DFT results

DFT-r2SCAN run on thulium hafnium nitride (TmHfN2) (P6_3/mmc), (20-21) slab finished: specific surface energy = 1.98 J/m^2
DFT-r2SCAN run on strontium lead tin telluride (Sr3Pb2SnTe6) (C2/m), (1 0 -1) slab finished: specific surface energy = 0.25 J/m^2